We ran ωB97M-V//ωB97X-D3(BJ) on the gas-phase dissociation Sc(OH)(OEt)2⁺ → Sc(OH)(OEt)⁺ + OEt (remark: not checked against measurements; a structure keeps a stray imaginary mode) and found that its dissociation energy at 0 K is 1.77 eV.